Calculated properties

C [Fd-3m], V on C's site, neutral, 1 unpaired electron, 1e20 defects/cm³ by r2SCAN + T-matrix and Boltzmann transport (remark: this method missed its lab check; leaves out scattering by the defect's spin or reorientation; rough, as its electronic state depends on the k-points) -> reduction of the lattice thermal conductivity at 300 K 79 %, added thermal resistivity at 300 K 1.6 m K/kW
a Si dangling bond (backed by three C) with added H near the interface of Al2O3 on 4H-SiC(0001), 0.9 Å into the 4H-SiC from interface 1, the Si face, (0001), of 4H-SiC against Al2O3 by HISS (remark: one site in one model; a lower structure may be missing; the same calculation in HSE06 missed its lab check) -> binding energy (positive if bound) relative to a free H atom (charge 0 before and after) 3.83 eV, binding energy (positive if bound) relative to a free H atom (Fermi level at the VBM of 4H-SiC) 1.86 eV, binding energy (positive if bound) relative to a free H atom (Fermi level at mid-gap of 4H-SiC) 3.70 eV, binding energy (positive if bound) relative to a free H atom (Fermi level at the CBM of 4H-SiC) 3.16 eV
B-substituted polar orthorhombic HfO<sub>2</sub> with B on 6.25% of cation sites and 1.56% of the O sites vacant to compensate it, fully relaxed, single Hf<sub>30</sub>B<sub>2</sub>O<sub>63</sub> SQS by r2SCAN+rVV10 -> density 10.013 g/cm³, effective polar phonon frequency 308 cm-1
intrinsic stacking fault on the (111) plane of an fcc Cu<sub>0.917</sub>Si<sub>0.083</sub> random solid solution, no segregation by DFT (r2SCAN) (remark: rough) -> expansion normal to the fault 0.01 Å
Ir<sub>6</sub>Sn<sub>5</sub>B<sub>2</sub> [P-62m], relaxed using the r2SCAN functional by r2SCAN+SOC -> product ρλ of resistivity and mean free path (constant mean free path, along a) 41.2 ×10⁻¹⁶ Ω m², product ρλ of resistivity and mean free path (constant mean free path, along c) 21.7 ×10⁻¹⁶ Ω m², product ρλ of resistivity and mean free path (constant mean free path, from the conductivity's mean over directions) 31.7 ×10⁻¹⁶ Ω m²
HF/NiSi(010) (Ni/Si-terminated, axis convention b < a < c) by RPBE//rev-vdW-DF2 (remark: the same calculation in rev-vdW-DF2 missed its lab check) -> adsorption energy (negative if bound) 0.00 eV
diamond cubic Si [Fd-3m], vacancy of Si next to interstitial O, net spin 0 μB at charge 0 and 1 μB at charge -1 by HISS (remark: a lower electronic state was found; such values missed their lab check) -> vertical emission energy if radiative (electron capture at charge 0) 0.20 eV, vertical photoionization energy (electron release from charge -1) 0.56 eV, vertical emission energy if radiative (hole capture at charge -1) 0.87 eV, vertical photoionization energy (hole release from charge 0) 1.22 eV
cyclo[C(CH<sub>2</sub>CH<sub>3</sub>)(SiH)CHCHCHCH]* to cyclo[C(CH<sub>2</sub>CH<sub>3</sub>)(Si)CHCHCHCH]* + H* over Ru/Si-terminated CsCl-type RuSi(110) by rev-vdW-DF2 (remark: this method missed its lab check) -> activation barrier from the adsorbed reactant 0.60 eV
In+Ta co-substituted ZrO<sub>2</sub> with the tetragonal P42/nmc structure (cation-site fractions: 6.25% In, 6.25% Ta), fully relaxed, single Zr<sub>28</sub>In<sub>2</sub>Ta<sub>2</sub>O<sub>64</sub> SQS by r2SCAN+rVV10 -> mean Born effective charge of In 3.64 e, mean Born effective charge of Zr 5.44 e, mean Born effective charge of Ta 6.31 e, mean Born effective charge of O -2.69 e
CO<sub>2</sub> adsorbed on the Mo (110) facet by detailed balance with unit sticking on optB88-vdW//rev-vdW-DF2 (remark: the same calculation in rev-vdW-DF2 missed its lab check on binding energies) -> log10 of the desorption rate constant in s⁻¹ (200 °C) 0.2, log10 of the desorption rate constant in s⁻¹ (300 °C) 3.1, log10 of the desorption rate constant in s⁻¹ (400 °C) 5.1
orthorhombic antipolar Hf<sub>0.5</sub>Zr<sub>0.5</sub>O<sub>2</sub> (space group No. 61, Pbca) containing gallium on 6.25% of its cation sites and charge-balancing oxygen vacancies on 1.56% of its O sites, polar-phase (001) in-plane lattice, ε<sub>∥</sub> = 0%, this phase in its lowest-energy epitaxial orientation, single quasirandom Hf<sub>15</sub>Zr<sub>15</sub>Ga<sub>2</sub>O<sub>63</sub> supercell by DFT (LDA) (remark: not checked against measurements) -> shortest edge of the pseudocubic cell 4.965 Å, middle edge of the pseudocubic cell 4.986 Å, longest edge of the pseudocubic cell 5.185 Å
amorphous Ga<sub>2</sub>O<sub>3</sub> with an O vacancy by HISS (remark: a learned potential made the glass; not checked against measurements) -> standard deviation over sites of the lowest single-hop barrier (charge +2, the vacancy moves) 0.32 eV